{"formula": "Sc4RuCu2Ga", "sg": "R-3m", "case": "neutral missing Ga atom, cell size N_atoms = 32", "xc": "HSE06", "electronic density of states near the Fermi level (within about 0.4 eV) [states/eV per atom]": 0.491}
{"formula": "Nb4AuSiC2", "sg": "P-6m2", "case": "neutral missing C atom, cell size N_atoms = 32", "xc": "r2SCAN", "average displacement of first-nearest-neighbor atoms away from the defect site [angstrom]": 0.001, "maximum displacement of a host atom from its unrelaxed position [angstrom]": 0.049}
{"formula": "Hf2Cr3Al", "sg": "R-3m", "case": "neutral Al vacancy, 24-atom cell, from the pure elements", "xc": "rMS-RPBEl", "remark": "doubtful: it includes the strain energy of another functional's geometry", "formation energy E_f [eV]": 3.7}
{"formula": "RuCoCu2Al6", "sg": "P3m1", "xc": "PBEsol", "electronic density of states near the Fermi level (within about 0.2 eV) [states/eV per atom]": 0.345, "Hill-averaged shear modulus G_H [GPa]": 78.56, "Young's modulus (Voigt–Reuss–Hill average) [GPa]": 197.0, "c11 [GPa]": 229.3, "c12 [GPa]": 88.39, "c13 [GPa]": 70.29}
{"formula": "HfRhNiSn", "sg": "F-43m", "case": "(110) surface plane, film thickness 6.7 Å", "xc": "OFR2", "remark": "doubtful: it includes the strain energy of another functional's geometry", "E_surf [J/m2]": 1.5}
{"formula": "Hf2AlN", "sg": "R-3m", "case": "neutral missing Hf atom, 28-atom supercell, elemental reference states", "xc": "HSE06", "remark": "doubtful: it includes the strain energy of another functional's geometry", "formation energy E_f [eV]": 2.5}
{"formula": "SnSSe", "sg": "C2/m", "xc": "r2SCAN+D3(BJ)", "volume [Å^3/atom]": 25}
{"formula": "Ni6CuIn5", "sg": "P-6m2", "case": "Ga at the In position (site 2 of 4), substitution level 1/15", "xc": "LDA", "remark": "doubtful: it includes the strain energy of another functional's geometry", "substitutional energy [eV]": -0.4}
{"formula": "Hf3Cu2Zn3", "sg": "P-62m", "case": "neutral Xe at an interstitial site, 24-atom supercell, elemental reference states", "xc": "r2SCAN", "formation energy E_f [eV]": 6.1}
{"formula": "diyttrium carbide electride", "case": "(10-11) surface plane, film thickness 6.1 Å", "xc": "WC", "remark": "doubtful: it includes the strain energy of another functional's geometry", "E_surf [J/m2]": 1.4}
{"formula": "H4Hg2N2BrCl", "sg": "Pmm2", "xc": "HSE06+BSE", "exciton binding energy (lowest direct state) [eV]": 0.491, "n(589 nm) with excitonic effects": 2.109}
{"formula": "Mn3Co4Si", "sg": "I4/mmm", "case": "As at the Si position, substitution level 1/4", "xc": "r2SCAN+rVV10", "electronic density of states near the Fermi level (within about 0.4 eV) [states/eV per atom]": 0.534, "spin polarization P close to the Fermi level [%]": 70.23, "net spin magnetic moment per cell [Bohr magnetons]": 53, "maximum site-projected spin moment [Bohr magnetons]": 3.239}
{"formula": "TaSnPt2Se8", "sg": "Pm", "case": "sheet, 1 ML", "xc": "r2SCAN+D3(BJ)", "enthalpy of formation [eV atom⁻¹]": -0.4}
{"formula": "Ti2RuNiGe2", "sg": "Pmn2_1", "xc": "PBEsol", "bulk modulus B_0 [GPa]": 179}
{"formula": "Pd10Sn2Te3Se", "sg": "Amm2", "xc": "r2SCAN+D3(BJ)", "electronic density of states near the Fermi level (within about 0.4 eV) [states/eV per atom]": 0.408, "alloy formation enthalpy from the I4/mmm parent compounds Pd5SnTe2 and Pd5SnSe2 [meV per atom]": -0.242}
{"formula": "NbRhPtPd", "sg": "I-4m2", "case": "neutral missing Rh atom, 32-atom supercell, elemental reference states", "xc": "PBEsol", "formation energy E_f [eV]": 2.2}